Computed values

Formula	Space group	Method	Remark	Excess enthalpy over a mechanical mixture of P6/mmm ZrFe₃B₂ and P6/mmm ZrOs₃B₂ [meV per atom]
ZrFeOs2B2	Cmmm	MS-B86bl	doubtful: the cell and its end members may not have kept one structure	-39.60